Computed values

Calculations on Hf4BiSbAs2 (space group P-6m2) with r²SCAN yield an Im ε_inter at ħω = 0.5 eV of 57, an Im ε_inter at ħω = 0.75 eV of 41, an Im ε_inter at ħω = 1 eV of 33, an Im ε_inter at ħω = 1.25 eV of 29, an Im ε_inter at ħω = 1.5 eV of 22 and an Im ε_inter at ħω = 2 eV of 15. With r2SCAN+rVV10, we obtain for BaDy2Se4 (space group Pnma) an electron DOS mass mde of 0.54 m_0, an effective density of states in the conduction band at 300 K of 9.9e+18 cm^-3, a ΔE to next CB of 0.25 eV, a hole effective mass mh* of 0.73 m_0, a hole density-of-states effective mass of 1.1 m_0 and a valence band effective density of states Nv at 300 K of 3e+19 cm^-3. With r²SCAN, we obtain for Al3MgGe3 (space group R-3) a cell volume per atom of 20.9 Å3/atom. Calculations on In2PtPd (space group P4/mmm) with r²SCAN yield a Vzz(Pd) of 1.01 ×10²¹ V/m², a ηQ(Pd) of 0.00, a modulus of the palladium nuclear quadrupole coupling e²Qq/h of 16.1 MHz, a max. NQR freq. (Pd) of 4.82 MHz, a Vzz(In) of 2.13 ×10²¹ V/m² and a ηQ(In) of 0.76. With r²SCAN, we obtain for AlGa5 (space group I4/mcm) a worst-axis resistivity scaling figure of merit ρ0 × λ of 9.85 ×10⁻¹⁶ Ω m². With r2SCAN+rVV10, we obtain for Y6Sb5Te (space group C2/m) a CIE L* of 69, an a* value of -1, a yellowness (b*) of 1 and a chroma in the CIE L*a*b* colour space of 1. With r²SCAN, we obtain for BaPt6Al12 (space group R-3m) a ΔHf of -0.90 eV/atom. Calculations on C24H30B2N2O2 (space group P-1) with r2SCAN+rVV10 yield an elastic constant C11 of 18.0 GPa, an elastic constant C12 of 7.7 GPa, an elastic constant C13 of 10.3 GPa, an elastic constant C22 of 20.8 GPa, an elastic constant C23 of 9.0 GPa and an elastic constant C33 of 19.7 GPa. With r2SCAN+rVV10, we obtain for La2YSb3 (space group P-3m1) an Im ε_inter at ħω = 3 eV of 11 and an Im ε_inter at ħω = 5 eV of 9.9. With r²SCAN, we obtain for Al4AgPt3La2 (space group P-4m2) an average QTAIM atomic volume of La of 21.6 Å^3, an average QTAIM atomic volume of Pt of 33.0 Å^3, an average QTAIM atomic volume of Ag of 23.3 Å^3 and an average QTAIM atomic volume of Al of 8.4 Å^3. With r²SCAN, we obtain for Ir5MoZr6 (space group Cmmm) an average QTAIM atomic volume of Zr of 12.8 Å^3, an average QTAIM atomic volume of Mo of 20.0 Å^3 and an average QTAIM atomic volume of Ir of 23.5 Å^3. Calculations on Ga2PtZr2 (space group C2/m) with r²SCAN yield a plasma energy of 3.12 eV, a √⟨v_F²⟩ of 2.93 ×10⁵ m/s, a resistivity–mean free path product (ρλ) of 16.7 ×10⁻¹⁶ Ω m², a minimum plasma energy ħω_p of 2.44 eV, a ħω_p (max) of 3.48 eV and a resistivity scaling figure of merit ρλ for the best axis of 13.2 ×10⁻¹⁶ Ω m².